Simulation summary

crystal  functional  nearest-neighbor Nb distance at the saddle point of the minimum-barrier hop [Å]  height above the topmost atom of the clean surface at the saddle point of the lowest-barrier hop [Å]  net atomic charge from Bader analysis at the saddle of the easiest hop [e]  adatom spin moment magnitude (Hirshfeld) at the lowest-barrier hopping saddle point [μ_B]
a single H adatom on Nb(110)  r²SCAN+rVV10  1.94  1.28  -0.59  0.00